Computed values

1. BrNa4P [R-3m], substitutional Te impurity at the Br site (Te_Br), 1 in 4: DFT-r2SCAN (remark: doubtful: the moment doesn't fit the electron count, so bands are partly filled on this k-mesh) total spin magnetic moment of the cell 0.800 μB, largest atomic spin magnetic moment 0.109 μB
2. GeSi2O6 [C2], N substituting for O (site 1 of 3), 16.7% N: mBJ total spin magnetic moment of the cell 1 μB, largest atomic spin magnetic moment 0.616 μB
3. O6SnSr2Ti [I4/m], substitutional Sb impurity at the Sn site (Sb_Sn), 1 in 4: DFT-PBE (remark: doubtful) total spin magnetic moment of the cell 0.108 μB, largest atomic spin magnetic moment 0.025 μB
4. BO4Sb [I-4], neutral interstitial Li (Li_i), 24-atom cell: DFT (LDA) total spin magnetic moment of the cell 0.941 μB, largest atomic spin magnetic moment 0.177 μB
5. Br2CdHgI2 [P-4m2], substitutional S impurity at the I site (S_I), 1 in 8: PBE+D3(BJ) total spin magnetic moment of the cell 0.993 μB, largest atomic spin magnetic moment 0.440 μB
6. half-Heusler BiLuNi, neutral Lu-on-Ni antisite (Lu_Ni), 24-atom cell: DFT-PBEsol (remark: doubtful) total spin magnetic moment of the cell 0.313 μB, largest atomic spin magnetic moment 0.017 μB
7. Ge3Si3N8 [R3], neutral Ge vacancy, 28-atom cell: DFT-PBE total spin magnetic moment of the cell 3.999 μB
8. GaInN2 [P-4m2], neutral missing In atom (v_In), under -0.5% of biaxial strain in the (001) plane (on the ordered crystal's own axes), 32-atom cell: DFT-r2SCAN total spin magnetic moment of the cell 3 μB, largest atomic spin magnetic moment 0.521 μB
9. In2S4Zn, substitutional Li impurity at the Zn site (Li_Zn) in a sheet, 1 in 4: DFT-PBEsol (remark: doubtful: the moment doesn't fit the electron count, so bands are partly filled on this k-mesh) total spin magnetic moment of the cell 0.741 μB, largest atomic spin magnetic moment 0.113 μB
10. Al2GaInO6 [Cm], substitutional P impurity at the O site (P_O) (next to 2 Al, 1 Ga and 1 In), 1 in 18: DFT-PBEsol total spin magnetic moment of the cell 1 μB, largest atomic spin magnetic moment 0.278 μB
11. HfPtS2Se2 [Pm], Br substituting for Se (next to 2 Hf and 1 Pt), 1 in 8: vdW-DF-C09 (remark: doubtful) total spin magnetic moment of the cell 0.332 μB, largest atomic spin magnetic moment 0.116 μB
12. tetragonal lithium nitridoborate [No. 136], zinc dopant on a boron site, 1 in 4: DFT-PBEsol (remark: doubtful: the moment doesn't fit the electron count, so bands are partly filled on this k-mesh) total spin magnetic moment of the cell 0.875 μB, largest atomic spin magnetic moment 0.219 μB
13. TiSiO4 [F-43m], Sb substituting for Ti, 1 in 4: DFT-PBE total spin magnetic moment of the cell 1 μB, largest atomic spin magnetic moment 0.188 μB
14. hexagonal O3Y2 [P-3m1], neutral native Y interstitial (Y_i), 30-atom cell: DFT-PBEsol (remark: doubtful) total spin magnetic moment of the cell 0.121 μB, largest atomic spin magnetic moment 0.015 μB
15. HgMgS4Zn2 [P3m1], neutral missing Hg atom (v_Hg), 32-atom cell: DFT-r2SCAN (remark: doubtful) total spin magnetic moment of the cell 0.290 μB, largest atomic spin magnetic moment 0.070 μB
16. Co4NbTi [F-43m], substitutional W impurity at the Nb site (W_Nb), 1 in 4: DFT-PBE (remark: doubtful) total spin magnetic moment of the cell 6.07 μB
17. HfS2, Cl substituting for S in a sheet, 1 in 24: DFT-PBE (remark: doubtful) total spin magnetic moment of the cell 0.250 μB, largest atomic spin magnetic moment 0.013 μB
18. O9Pb3Ti2Zr [Pmm2], substitutional N impurity at the O site (N_O) (site 3 of 6), 1 in 18: DFT-PBE (remark: doubtful) total spin magnetic moment of the cell 0.942 μB, largest atomic spin magnetic moment 0.226 μB
19. Al2NP [R3m], neutral missing N atom (v_N), 28-atom cell: r2SCAN0 (remark: doubtful: the moment doesn't fit the electron count, so bands are partly filled on this k-mesh) total spin magnetic moment of the cell 0.500 μB, largest atomic spin magnetic moment 0.033 μB
20. NbS6SnV [Cm], neutral missing S atom (Va_S) (next to 2 Nb and 1 Sn), 27-atom cell: HSE03 total spin magnetic moment of the cell 5.948 μB, largest atomic spin magnetic moment 1.536 μB
21. Ba3Mn2O8 [R-3m], substitutional Fe impurity at the Mn site (Fe_Mn), 1 in 4: DFT-PBEsol total spin magnetic moment of the cell 9.001 μB, largest atomic spin magnetic moment 2.159 μB
22. cubic CdF3Rb [Pm-3m], neutral missing Cd atom (v_Cd), 40-atom cell: DFT-PBE (remark: doubtful: the moment doesn't fit the electron count, so bands are partly filled on this k-mesh) total spin magnetic moment of the cell 0.750 μB, largest atomic spin magnetic moment 0.052 μB
23. CrMnO4 [P21/m], substitutional N impurity at the O site (N_O) (next to 2 Cr and 1 Mn), 6.25% N: DFT (LDA) total spin magnetic moment of the cell 19 μB, largest atomic spin magnetic moment 2.704 μB
24. BaIO2Sc [C2/c], substitutional Te impurity at the I site (Te_I), 1 in 6: DFT-PBE total spin magnetic moment of the cell 1 μB, largest atomic spin magnetic moment 0.732 μB